Calculated properties

With DFT-r2SCAN, we obtain for the (010) surface of YTaN2O (space group Pmc21, No. 26) (6.1 Å film) a surface energy of 0.83 J m⁻².
Calculations on S_Se (site 3 of 3) in SbSe (space group P-3m1, No. 164) (1 in 24) with r²SCAN+D3(BJ) yield a unit cell dimension a of 4.072 Å, a c-axis lattice parameter of 23.15 Å, an average of the 6 shortest interatomic distances from the doping site of 2.940 Å and an atomic volume change ΔΩ/Ω0 of -0.285 %.
With PET-OMat-S (machine-learned potential), we obtain for Zr_Te^0 (next to 2 Ti and 1 Zr) in a sheet of Zr2TiTe6 (27-atom cell, from the pure elements) a ΔEf of 2.19 eV.
Calculations on V_Cd^0 (site 5 of 6) in Cd6ZnS2Se5 (space group R3m, No. 160) (42-atom cell, from the pure elements) with DFT-PBEsol yield a ΔEf of 3.70 eV.
Calculations on SrRhNiSb2 (space group P4/nmm, No. 129) with DFT-HSE06 yield a near-Fermi-level density of states (DOS, window half-width ≈ 0.2 eV) of 0.494 states/eV per atom.
Calculations on the (10-10) surface of Zr2Ni4GaSb (space group P-3m1, No. 164) (3.6 Å film) with DFT-r2SCAN yield a near-Fermi-level density of states (DOS, window half-width ≈ 0.2 eV) of 0.775 states/eV per atom.
Calculations on Li4Bi4SeS3 (space group Cm) with ωB97X (remark: doubtful: it includes the strain energy of another functional's geometry) yield a mixing energy relative to LiBiS and LiBiSe in the P21/m structure of 1.453 meV per atom.
With r²SCAN+D3(BJ)-ATM, we obtain for CsLaTe2 (space group R-3m, No. 166) a CBM effective mass of 0.55 m₀.
Calculations on the (110) surface of Y3Ru2Zn (space group P4/mmm) (4.8 Å film) with DFT-r2SCAN yield a vacuum work function of 3.20 eV.
With DFT-r2SCAN, we obtain for the (10-10) surface of CdSn3Se4 (space group R-3m, No. 166) (3.6 Å film) a calculated band gap Eg of 0.28 eV.
Calculations on Zr2Zn3Al2Sn (space group F222, No. 22) with DFT-r2SCAN yield a mean Sn–neighbor distance (12 nearest neighbors) of 2.926 Å.
Calculations on the (100) surface of Ti3InN (space group C2/m) (13.3 Å film) with WC yield a vacuum work function of 3.63 eV.
Calculations on Ti3Ni2Zn (space group P4/mmm, No. 123) with DFT-r2SCAN yield a theoretical density of 6.456 g/cm3, a mean NN distance of 2.607 Å and a mean Ti–neighbor distance (14 nearest neighbors) of 2.804 Å.
With DFT-PBEsol, we obtain for MgHfSb (space group Fmmm, No. 69) a near-Fermi-level density of states (DOS, window half-width ≈ 0.4 eV) of 0.437 states/eV per atom, a G_VRH of 38.43 GPa, a Young's modulus E in the Hill approximation of 98.63 GPa, a VRH Poisson's ratio of 0.283, a vL (polycrystal) of 3.986 km s⁻¹ and a transverse wave speed cT in a polycrystalline solid of 2.192 km s⁻¹.
With DFT (LDA), we obtain for the (100) surface of ZrTiGeSi3 (space group C2, No. 5) (8.7 Å film) a vacuum work function of 4.31 eV.
With r²SCAN+rVV10, we obtain for Pb4SnSe5 (space group C2/m, No. 12) a cell volume per atom of 28.5 Å³/atom.